First-principles data

We ran DFT-r2SCAN on SnAu₆Ca₂ (No. 164) and found that its hyperbolic bandwidth is 0.00 eV and its mean imaginary dielectric constant ε₂ due to interband transitions at wavelengths of 800 to 2500 nm is 46.
We ran DFT-r2SCAN on IrNiSrP₂ (No. 119) and found that its hyperbolic bandwidth is 0.00 eV and its mean imaginary dielectric constant ε₂ due to interband transitions at wavelengths of 800 to 2500 nm is 24.
When ZrHf₂Sc₂ (No. 166) is calculated with DFT-r2SCAN, the hyperbolic bandwidth is 0.00 eV and the mean imaginary dielectric constant ε₂ due to interband transitions at wavelengths of 800 to 2500 nm is 43.
When In₂PdMg₆ (No. 189) is calculated with DFT-r2SCAN, the hyperbolic bandwidth is 0.00 eV and the mean imaginary dielectric constant ε₂ due to interband transitions at wavelengths of 800 to 2500 nm is 59.
When Au₆AgCuBa₂ (No. 12) is calculated with DFT-r2SCAN, the hyperbolic bandwidth is 0.00 eV and the mean imaginary dielectric constant ε₂ due to interband transitions at wavelengths of 800 to 2500 nm is 31.
When AuAgIrLa₂ (No. 129) is calculated with DFT-r2SCAN, the hyperbolic bandwidth is 0.00 eV and the mean imaginary dielectric constant ε₂ due to interband transitions at wavelengths of 800 to 2500 nm is 27.
When Fe7Ir (I4/mmm) is calculated with DFT-r2SCAN, the hyperbolic bandwidth is 0.00 eV and the mean imaginary dielectric constant ε₂ due to interband transitions at wavelengths of 800 to 2500 nm is 46.
When Ga₄Cu₃RhSr₂ (No. 115) is calculated with DFT-r2SCAN, the hyperbolic bandwidth is 0.00 eV and the mean imaginary dielectric constant ε₂ due to interband transitions at wavelengths of 800 to 2500 nm is 40.
We ran r2SCAN+rVV10 on SnGaAg₂Te₄ (No. 42) and found that its hyperbolic bandwidth is 0.57 eV and its mean imaginary dielectric constant ε₂ due to interband transitions at wavelengths of 800 to 2500 nm is 4.1.
We ran DFT-r2SCAN on La2Ir3ZnGe4 (P-4m2) and found that its hyperbolic bandwidth is 0.00 eV and its mean imaginary dielectric constant ε₂ due to interband transitions at wavelengths of 800 to 2500 nm is 38.
We ran DFT-r2SCAN on Ir2In2B (Immm) and found that its hyperbolic bandwidth is 0.00 eV and its mean imaginary dielectric constant ε₂ due to interband transitions at wavelengths of 800 to 2500 nm is 21.
When BiRh₃Ca₂ (No. 166) is calculated with DFT-r2SCAN, the hyperbolic bandwidth is 0.00 eV and the mean imaginary dielectric constant ε₂ due to interband transitions at wavelengths of 800 to 2500 nm is 44.